DFT results

H-terminated Si(110) (one H per surface Si atom), etch step (*Si)(*SiH)2SiH + HF(g) + H2O(g) → (*SiH)2SiHF + *SiH + H2O(g) (HF breaking the Si-Si back bond, with H2O as the proton's relay), cell area 1.25 nm² / r²SCAN+rVV10 (remark: this method missed its lab check on barriers; a higher saddle may lie on the way; the saddle covers only part of the step) / barrier height ΔE‡ above the adsorbed pre-reaction complex: 1.77 eV / TS energy relative to isolated reactants: 1.05 eV / activation energy of the reverse reaction starting from the adsorbed products: 1.94 eV
2H-WSe2, I replacing Se (ISe) / r²SCAN+rVV10 with HSE06 band edges (remark: this method missed its lab check) / (1+/0) defect level above the top of the valence band: 1.20 eV / (1+/0) defect level below the bottom of the conduction band: 0.31 eV
HfO2/SiO2 gate stack on Si(110), O atom (bonded to 2 Si at 1.59 Å with an angle of 146°; 1.9 Å into the amorphous SiO2 from the SiO2/HfO2 interface nearest the channel's upper face) in a stack / PBEsol ΔSCF on HSE06 geometries (remark: atoms' shifts narrowly missed their lab check; one small model of the interface) / O 1s photoelectron peak shift in binding energy, zeroed at the mean line within the amorphous SiO2 film on the channel's upper side: 0.32 eV / O 1s ΔBE (initial-state part, ref. mean BE inside a-SiO2 on the top side of the channel): 0.14 eV / O 1s final-state shift vs. the mean peak position inside the a-SiO2 on the channel's top face: 0.18 eV
unimolecular decomposition SiH3(SH)⁻ → SH + SiH3⁻ in vacuum / ωB97M-V//ωB97X-D3(BJ) (remark: not checked against measurements; the ion is at best metastable) / reaction energy for dissociation at 0 K: 1.77 eV
single Mo adatom on Cu(100) with Au in a quarter of its top layer / r²SCAN+rVV10 (remark: the adatom is metastable, as it's lower once it enters or rearranges the surface; the added element's arrangement is assumed) / adatom–Cu bond length (shortest) at the most stable site: 2.56 Å / vertical distance above the outermost atom of the clean surface, at the minimum-energy site: 1.78 Å / Bader charge at the most stable site: 0.47 e / abs(μ_spin) on the adatom (Hirshfeld, lowest site): 4.08 μB
ring scission of cyclo[CCCHCHCH]* giving the open chain CCHCHCHC* on Al-terminated Al3Ti(110) / rev-vdW-DF2 (remark: not checked against measurements) / reaction energy with each species adsorbed separately: 0.36 eV
1 ML H(fcc)/Ru(0001), O atom (in HO4Ru; bonded to H and Ru) of reacted RuO4 (turned into HO4Ru (with H from the slab, on Ru)), 0.99 nm⁻² coverage / r²SCAN ΔSCF on r²SCAN+rVV10 geometries (remark: not checked against measurements; other products may be lower) / O 1s XPS chemical shift referenced to O bonded to Ru in the free RuO4 molecule after addition of the adsorbate-free surface's work function: -3.71 eV / initial-state contribution to the O 1s core-level shift relative to O bonded to Ru in gas-phase RuO4, with the work function of the adsorbate-free surface added: -1.84 eV / electronic relaxation part of the work-function-corrected oxygen 1s XPS shift vs. O attached to Ru in RuO4 vapour (Φ of the adsorbate-free surface added): -1.87 eV
rhombohedral BaTiO3 (R3m, rhombohedral), H interstitial (H_i) / HSE06 (remark: a lower state may be missing; not checked against measurements) / ZPL (h⁺ capture at q = 0): 3.54 eV / structural relaxation energy after a defect of charge 0 captures a hole: 0.82 eV / average phonon energy for hole capture in charge state 0: 80 meV / lower limit of the Huang-Rhys parameter for hole capture at q = 0: 10.3 / classical hole capture barrier (q = 0): 2.25 eV / emission peak energy for radiative hole capture in charge state 0: 2.72 eV